Simulation summary

* the aqueous cleavage of the Si-O bond of Si(OH)F2-OSiH3 (a cluster model of SiO2) by H3PO4 with H3O⁺, 3 further explicit waters, etchant at 1 mol/L, its parts already together, associative path: ωB97M-V/C-PCM//B3LYP-D4 (remark: this method missed its lab check) free energy of activation ΔG$_{act}$ (25 °C, max. rise from reactants or any prior minimum) 81.8 kJ mol⁻¹, log10 of the reaction rate per bond in 1/s from the Eyring equation at 25 °C with the preassociated etchant complex at 1 M -1.5
* amorphous InGaZnO_x (In/Ga/Zn molar ratio 2/3/1), O atom (bonded to 2 In and 2 Zn; 2.67 Å from the defect) at an O vacancy (charge +2; the missing O was bonded to 2 Ga and 1 Zn; nearest metals Zn at 2.2 Å, In at 2.5 Å, Ga at 2.7 Å, Ga at 3.0 Å and Zn at 3.2 Å): r2SCAN meta-GGA (remark: such values missed their lab check; a learned potential made the glass) ¹⁷O C_Q 3.91 MHz, asymmetry parameter of the nuclear quadrupole interaction 0.39